rocksalt CsCl (001), 13.8 Å thick
functional: DFT (LDA)
ionization potential (IP): 5.93 eV
experimental value: CsCl (Pm-3m): ionisation energy 7.71 eV (photoelectric threshold)

SnSiO₄ (100) in C2, 5.0 Å thick
functional: HSEsol
remark: doubtful: the k-points may have missed a band edge, or a crossing of bands
ionization potential (IP): 7.55 eV

orthorhombic Cu₂GeSe₃ (100), 4.0 Å thick
functional: PBE+D3(BJ)
ionization potential (IP): 4.76 eV

InAlS₂ (indium aluminum sulfide), two-dimensional (2D) nanosheet
functional: PBE+D3
remark: doubtful
ionization potential (IP): 6.73 eV

ScAlN₂ (scandium aluminum nitride) in P3m1, (11-20) slab, 10.0 Å thick
functional: revPBE
ionization potential (IP): 3.89 eV

BiSb₅Te₉ in Cm, two-dimensional (2D) nanosheet, 2-layer stack
functional: PBE+D3(BJ)
ionization potential (IP): 4.72 eV

YVO₄ (yttrium vanadium oxide) in I4₁/amd, (110) slab, 5.0 Å thick
functional: DFT-PBEsol
ionization potential (IP): 7.57 eV

GeSb₂Se₄, two-dimensional (2D) nanosheet
functional: HSE06@PBE
remark: doubtful: the step to a band edge, which was taken from another method's bands, may not hold here
ionization potential (IP): 5.04 eV

SnGeS₂Se₂ in C2/m, two-dimensional (2D) nanosheet, 1-layer slab
functional: HSE06@PBE
ionization potential (IP): 6.29 eV

HfSSe in P3m1, two-dimensional (2D) nanosheet, 1-layer slab
functional: HSE06@PBE
remark: doubtful: the k-mesh, or the interpolation on it, may be too coarse
ionization potential (IP): 6.17 eV

InGaSe2, neutral Se vacancy (next to 1 Ga and 2 In) in a sheet, 48-atom cell
functional: DFT-PBEsol
remark: doubtful
ionization potential (IP): 5.28 eV

cubic GaSb (110), 4.4 Å thick
functional: DFT-PBE
ionization potential (IP): 4.82 eV
experimental value: ionisation energy 4.76 eV (single crystal, (110) face, photoelectric threshold)